First-principles data

amorphous oxide of Ga and Zn in the atomic ratio 2:1, O atom (bonded to 3 Ga at 1.87 to 1.92 Å) (the lower in coupling of 2 such), quenched sample no. 7, free of defects | r2SCAN with semicore states (remark: such values missed their lab check; a learned potential made the glass) | oxygen-17 quadrupolar coupling C_Q 5.51 MHz
gaseous aluminium tribromide (AlBr3), Al atom (bonded to 3 Br), free molecule | all-electron r2SCAN ΔSCF on r2SCAN+rVV10 geometries (remark: its lab check passed, but lacked some of these elements) | E_B(Al 2p3/2) − E_B(Al 2p3/2 of Al bonded to 3 Cl in gas-phase AlCl₃) -0.37 eV
baddeleyite (ZrO₂), substitutional C impurity at the O site complexed with a substitutional Nb impurity at the Zr site, charge 0, spin 1/2, on the O site with 4 Zr at a mean 2.21 Å, about C1 symmetry, nucleus: O with 1 Nb at 2.03 Å and 2 Zr at 2.10 to 2.16 Å, 2.74 Å from the atom with the most spin | hybrid DFT (HSE06) (remark: this charge is never the stable one) | l = 1 component of the spin population in the atom's PAW sphere 0.012 electrons
amorphous InGaZnO4 with 6.9 OH per nm², surface O atom (bonded to Ga and In, and to Zr of the adsorbate; 0.5 Å below the adsorbate-free surface's top heavy atom) beside the adsorbed product of the step O-H* + O-Zr(C5H5)(NMe2)2* → (O)2Zr(C5H5)(NMe2)* + HNMe2 (earlier: ZrCp(NMe2)3 binds at O-H and loses NMe2 as HNMe2), coverage 0.86 per nm² | PBEsol ΔSCF on r2SCAN+rVV10 geometries (remark: its lab check passed, but had no case like this; one small patch, and a learned potential made the glass; the surface is metastable, as it has a lower form; the product may have lower forms) | E_B(O 1s) (adsorbate-free surface E_vac = 0, calibrated to one experimental line) 535.27 eV | oxygen 1s core-electron binding energy shift (ΔCEBE) from the same level in the substrate 0.62 eV
AlP (F-43m) with O on 3.12% of the P sites (7.6×10²⁰ cm⁻³), periodic array of neutral dopants, at the undoped r2SCAN lattice, site symmetry 3m, no spin-orbit coupling | DFT (r2SCAN) (remark: not checked against measurements; other states lie between the host-like edges) | calculated minimum filled-to-empty band gap E_gap of the doped material across the Brillouin-zone sampling points 0.321 eV
amorphous In2O3, 11 O atoms (those within 4 Å of the defect) at an O vacancy (charge +2; the missing O was bonded to 3 In; nearest metals In at 2.2 Å, In at 2.3 Å, In at 2.4 Å, In at 3.1 Å and In at 3.2 Å) | DFT (r2SCAN) (remark: not checked against measurements; a learned potential made the glass; without the cell's charged background, about 0.2 eV higher per unit of positive charge) | mean initial-state chemical shift in O 1s binding energy with respect to the same sites in the defect-free host 0.20 eV
a free-standing (101) film of 6 cation layers cut from anatase (I41/amd) TiO2, 2×1 cell, bare, doped with 2 Gd for Ti and 1 O vacancy per 39 Å² cell, dopants in the middle layers | LDA on r2SCAN+rVV10 geometries (remark: not checked against measurements) | solution energy (taking up bixbyite Gd2O3 and giving off rutile TiO2) 1.067 eV per Gd | absolute difference in vacuum-level step between the doped and undoped films 0.24 eV
a regular Si-Si bond with added H and NH2 near the interface of nitrided SiO2 on Si(001), 1.2 Å into the Si from interface 1 | TASK (remark: one site in one model; one charge is only metastable; a lower structure may be missing; the same calculation in HSE06 missed its lab check) | Fermi energy relative to the Si VBM at which charge states +2 and +1 are equally stable -0.01 eV | Fermi energy relative to the Si VBM at which charge states +2 and 0 are equally stable -0.58 eV | Fermi energy relative to the Si VBM at which charge states +1 and 0 are equally stable -1.15 eV
aqueous oxidation of the Ge-Si bond of Ge(OH)-Si at a corner of a ten-atom cage cut from silicon and capped with H, as on a (111) face, with Si elsewhere (a cluster model of SiGe) by peracetic acid, stepwise oxidation mechanism, 3 additional explicit waters, etchant concentration 1 mol/L | ωB97M-V/SMD//B3LYP-D4 (remark: this method missed its lab check; the change with temperature is unreliable; ωB97M-V's barriers for Ge and SiGe are far above those from measured etch rates) | maximum Gibbs energy rise from the reactants or any minimum to a later transition state at 80 °C 89.1 kJ/mol | log10 of the per-bond transition state theory rate in s⁻¹ at 80 °C in 1 M etchant -0.3
cubic Si (space group Fd3̄m, No. 227), cleavage fracture on (310) planes, atoms of one plane partitioned between the two half-crystals | DFT (r2SCAN) (remark: this cut was chosen for its relaxed work, and a flat one may break fewer bonds) | unrelaxed E_sep (opening δ = 1.05 Å) 2.624 J/m² | unrelaxed E_sep (opening δ = 1.4 Å) 3.407 J/m² | unrelaxed E_sep (opening δ = 1.9 Å) 4.140 J/m² | unrelaxed E_sep (opening δ = 2.6 Å) 4.541 J/m² | unrelaxed E_sep (opening δ = 3.6 Å) 4.654 J/m² | energy per unit area to pull the two halves far apart without relaxation 4.703 J/m²
pyridine on the bare GaSb(110) surface, non-dissociative adsorption, θ = 0.63 nm⁻² | r2SCAN+rVV10 | substrate deformation energy E_def,sub 0.18 eV | adsorbate strain energy (distortion/interaction analysis) 0.03 eV | ΔE_int of the deformed adsorbate and slab -1.53 eV | nonlocal vdW term of the adsorption energy -0.32 eV
the reaction Al(Me-amd)* → Al* + Me-amd* on Al/Cu-terminated θ-CuAl2(101), Me-amd: N,N'-dimethylacetamidinate | harmonic transition-state theory on optB88-vdW//rev-vdW-DF2 (remark: the same calculation in rev-vdW-DF2 missed its lab check on barriers) | log₁₀ of the forward rate constant k_f (s⁻¹) at 200 °C 6.3 | log₁₀ of the forward rate constant k_f (s⁻¹) at 300 °C 7.3 | log₁₀ of the forward rate constant k_f (s⁻¹) at 400 °C 8.0 | log10 of the reverse rate coefficient in s⁻¹ per surface site at 300 °C, for unit coverages of the reacting species 8.9
amorphous oxide of In and Ga in the atomic ratio 1:1, Ga atom (bonded to 4 O; 2.85 Å from the defect) at an O vacancy with one H 3.7 Å away (charge -1; as H on metal; the missing O was bonded to 1 In and 2 Ga; the metals nearest to the vacant site are In at 1.5 Å, In at 2.0 Å, In at 2.4 Å, In at 3.3 Å and Ga at 3.3 Å) | HSE06 on r2SCAN geometries (remark: such values missed their lab check; a learned potential made the glass; it may ionize in a larger cell; metals trap two of the electrons, and in HSE06 such forms are almost never as stable as charge +1) | gallium-71 quadrupolar coupling C_Q -25.8 MHz
reaction [CH3][N]1[SiH2]2[N]([CH3])[C]12[CH3]* → [CH3][N]1[SiH]2[N]([CH3])[C]12[CH3]* + H* on Ni/Si-terminated NiSi(010) (axes b < a < c) | r2SCAN+rVV10//rev-vdW-DF2 (remark: not checked against measurements; a bond is so stretched that an adsorbate may be little more than its pieces; a pose with a barely broken bond is lower) | reaction energy E_rxn, non-interacting separate adsorbates -0.51 eV
transition state of the gas-phase protolysis MnCp2 + HCl → MnCpCl + CpH, sextet path | ωB97X-D3(BJ) | imaginary frequency ν‡ (absolute value) 55 cm^-1 | sum of Hirshfeld atomic charges Σq over the fragment from reactant 1 -0.07 e | net spin population on the first reactant fragment 4.94
unfunctionalized AlN(101̄0), ordered monolayer of the thiol C11H24OS (R-SH → RS* + H*, R = 11-hydroxyundecyl, H* on a surface anion), 4.32 × 10¹⁴ molecules/cm², 2 per cell | r2SCAN+rVV10 on rev-vdW-DF2 geometries (remark: this kind of calculation missed its lab check; such changes were mostly too negative) | work function shift relative to the uncoated surface, from the vacuum potential step in the absence of band bending -0.33 eV